First-principles data

F-43m BP with [Si_B] = 1.3×10²¹ cm⁻³ (3.12% of B sites), periodic dopants in the neutral charge state, lattice vectors of the r2SCAN-relaxed undoped host, spin-orbit effects omitted by TASK on r2SCAN geometries (remark: not checked against measurements) → Fermi level relative to the conduction band minimum in the rigid-band model of the undoped host with the same number of electrons 0.318 eV, rigid-band density of states at the Fermi level of the undoped host at the same electron concentration 6.4e+21 per eV per cm³
2H-MoS2 (P63/mmc) with Re on 3.12% of the Mo sites (5.8×10²⁰ cm⁻³), bulk layered crystal, periodic array of neutral dopants, at the undoped r2SCAN+rVV10 lattice, no spin-orbit coupling by LAK on r2SCAN+rVV10 geometries (remark: not checked against measurements) → Fermi level relative to the conduction band minimum in the rigid-band model of the undoped host with the same number of electrons 0.077 eV, rigid-band density of states at the Fermi level of the undoped host at the same electron concentration 1.3e+22 per eV per cm³
α-phase Ga2O3 (space group R-3c) with 6.25% of the Ga atoms replaced by Ge (2.6×10²¹ cm⁻³), periodic dopants in the neutral charge state, lattice vectors of the r2SCAN-relaxed undoped host, spin-orbit effects omitted by HSE06 on r2SCAN geometries (remark: not checked against measurements) → EF − E_CBM of the pure host at equal electron concentration with a homogeneous compensating background charge 1.926 eV
diamond:As (Fd-3m host, 0.781% As occupancy of the C sites, 1.4×10²¹ dopants per cm³), periodic dopants in the neutral charge state, lattice vectors of the r2SCAN-relaxed undoped host, spin-orbit effects omitted by HSE06 on r2SCAN geometries (remark: not checked against measurements) → Fermi level relative to the conduction band minimum 0.253 eV
ZnO (P63mc) at a doping level of 2.6×10²¹ cm⁻³ (6.25% substitution of Zn by Hf), ordered doping, neutral 3m-symmetry centers, lattice parameters constrained to undoped r2SCAN values, excluding spin-orbit coupling by DFT (r2SCAN) (remark: not checked against measurements; another form is close in energy, and other methods may prefer it; the Fermi level is uncertain) → Fermi level relative to the conduction band minimum 2.224 eV
cubic SrTiO3 (Pm-3m) with Ta/(Ta+Ti) = 6.25% (1.0×10²¹ cm⁻³), periodic dopants in the neutral charge state, lattice vectors of the r2SCAN-relaxed undoped host, spin-orbit effects omitted by TASK on r2SCAN geometries (remark: not checked against measurements; forms that distort the whole host were lower) → Fermi level relative to the conduction band minimum in the rigid-band model of the undoped host with the same number of electrons 0.137 eV, rigid-band density of states at the Fermi level of the undoped host at the same electron concentration 1.5e+22 per eV per cm³
cubic ZnS (F-43m) with Br on 1.56% of the S sites (4.0×10²⁰ cm⁻³), periodic array of neutral dopants, at the undoped r2SCAN lattice, no spin-orbit coupling by TASK on r2SCAN geometries (remark: not checked against measurements) → EF − E_CBM of the pure host at equal electron concentration with a homogeneous compensating background charge 0.641 eV
MgZnO2 (Pmc21) with Ga on 6.25% of the Mg sites (1.3×10²¹ cm⁻³), ordered alloy, periodic array of neutral dopants, at the undoped r2SCAN lattice, no spin-orbit coupling by LAK on r2SCAN geometries (remark: not checked against measurements) → EF − E_CBM of the pure host at equal electron concentration with a homogeneous compensating background charge 1.086 eV
cubic SrTiO3 (Pm-3m) with Y on 3.7% of the Sr sites (6.2×10²⁰ cm⁻³), periodic array of neutral dopants, at the undoped r2SCAN lattice, no spin-orbit coupling by LAK on r2SCAN geometries (remark: not checked against measurements; forms that distort the whole host were lower) → Fermi level relative to the conduction band minimum in the rigid-band model of the undoped host with the same number of electrons 0.108 eV, rigid-band density of states at the Fermi level of the undoped host at the same electron concentration 9.5e+21 per eV per cm³
HfS2 in space group P-3m1 doped to 6.2×10²⁰ cm⁻³ with Br on the S sublattice (2.08% of sites), layered crystal in bulk form, neutral dopant superlattice, r2SCAN+rVV10 cell parameters of the undoped host, SOC excluded by LAK on r2SCAN+rVV10 geometries (remark: not checked against measurements) → EF − E_CBM of the pure host at equal electron concentration with a homogeneous compensating background charge 0.108 eV
ZnO (P63mc) at a doping level of 2.6×10²¹ cm⁻³ (6.25% substitution of Zn by P), periodic neutral doping, host r2SCAN lattice, single mirror plane at the site, without spin-orbit coupling by HSE06 on r2SCAN geometries (remark: not checked against measurements) → Fermi level relative to the conduction band minimum in the rigid-band model of the undoped host with the same number of electrons 1.760 eV, rigid-band density of states at the Fermi level of the undoped host at the same electron concentration 3.1e+21 per eV per cm³
Br-doped wurtzite CdSe (P6₃mc) with Br on 2.78% of the Se sites (4.9×10²⁰ cm⁻³), periodic dopant array, charge state q = 0, cell fixed to the undoped r2SCAN+rVV10 lattice, no SOC by DFT (r2SCAN) (remark: not checked against measurements) → Fermi level relative to the conduction band minimum in the rigid-band model of the undoped host with the same number of electrons 1.096 eV, rigid-band density of states at the Fermi level of the undoped host at the same electron concentration 1.1e+21 per eV per cm³